DFT results

## InGaZnO4 in the amorphous state, O atom (bonded to 2 In, 1 Ga and 1 Zn at 2.04 to 2.25 Å), sample 7, generated by quenching, no defect introduced
r²SCAN results
remark: such values missed their lab check; a learned potential made the glass
quadrupole coupling C_Q of ¹⁷O: -2.44 MHz
field-gradient asymmetry η: 0.43

## α-cristobalite SiO2(101) surface with 4.9 single silanol groups per nm², surface O atom (bonded to Si, and to Al of the adsorbate; 0.3 Å below the adsorbate-free surface's top heavy atom) beside the adsorbed product of the step O-AlMe2* + H → O-AlMe* + CH4 (earlier: AlMe3 monomer binds at O-H and loses Me as CH4), θ = 0.61 nm⁻²
HSE06 ΔSCF on r2SCAN+rVV10 geometries results
remark: its lab check passed, but had no case like this; the product may have lower forms
core-level O 1s binding energy (from the vacuum level of the adsorbate-free surface, calibrated to one measured line): 536.56 eV
core-level O 1s binding-energy shift (relative to the substrate's own line): -1.39 eV